DFT results

Q: What does r²SCAN give for tetragonal Co1 Pd4 Zn5 (space group P4/mmm, No. 123)?
A: The formation energy from the elements is -0.46 eV per atom.

Q: What does r²SCAN give for CaRu2Zn3 (space group P6/mmm)?
A: The formation energy from the elements is -0.13 eV per atom.

Task: estimate the r²SCAN result for HfMnRh2 (space group P4/mmm).
Answer: formation energy from the elements -0.79 eV per atom

Task: estimate the r²SCAN result for ScHf2Zr4Ti (space group P4/mmm).
Answer: formation energy from the elements 0.09 eV per atom

Task: estimate the r²SCAN result for monoclinic In1 Ir1 La2 Zn1 (space group P2$_{1}$/m, No. 11).
Answer: formation energy from the elements -0.64 eV per atom

Q: What does r²SCAN+rVV10 give for orthorhombic La3 Mg1 O1 (space group Imm2, No. 44)?
A: The formation energy from the elements is -1.23 eV per atom.

Task: estimate the r²SCAN result for trigonal Cs3 F9 K1 Zn2 (space group P$\bar{3}$m1, No. 164).
Answer: formation energy from the elements -2.68 eV per atom

Q: What does r²SCAN give for Zr4ZnSnC2 (space group P-6m2)?
A: The formation energy from the elements is -0.74 eV per atom.

Q: What does r²SCAN give for rhombohedral Ge1 Li3 O8 Rh3 (space group R$\bar{3}$m, No. 166)?
A: The formation energy from the elements is -1.52 eV per atom.

Task: estimate the r²SCAN result for VW4Mo2 (space group P-1).
Answer: formation energy from the elements -0.05 eV per atom

Task: estimate the r²SCAN result for tetragonal Mg1 Mn1 Pd2 (space group P4/mmm, No. 123).
Answer: formation energy from the elements -0.60 eV per atom

Q: What does r²SCAN give for orthorhombic Au1 Nb5 Ta6 (space group Immm, No. 71)?
A: The formation energy from the elements is -0.03 eV per atom.

Q: What does r²SCAN give for monoclinic Co2 Ge1 Ni8 (space group C2/m, No. 12)?
A: The formation energy from the elements is -0.06 eV per atom.

Task: estimate the r²SCAN+rVV10 result for orthorhombic Cs3 Nb1 Se4 (space group Pnma, No. 62).
Answer: formation energy from the elements -1.40 eV per atom

Task: estimate the r²SCAN result for rhombohedral Ba1 Cu3 S3 (space group R$\bar{3}$, No. 148).
Answer: formation energy from the elements -0.84 eV per atom

Task: estimate the r²SCAN result for orthorhombic Al3 Mo1 Nb12 (space group Pmmm, No. 47).
Answer: formation energy from the elements -0.20 eV per atom